Simulation summary

[HISS] monoclinic HfO2 in P21/c, Fe on Hf's site, net spin 6 μB at charge +2 and 5 μB at charge +1 (remark: the same atoms are lower as another defect; the spin is unsure): total mass-weighted distortion ΔQ (+2/+1) = 3.26 amu^½ Å, largest atom displacement on changing charge state, +2/+1 = 0.14 Å
[r2SCAN meta-GGA] beta-trisilicon tetranitride, C_i, total spin moment of 1 μB in the +1 charge state and 2 μB in the 0 charge state, with a metastable structure in the +1 charge state: total mass-weighted distortion ΔQ (+1/0) = 8.71 amu^½ Å, largest atom displacement on changing charge state, +1/0 = 2.05 Å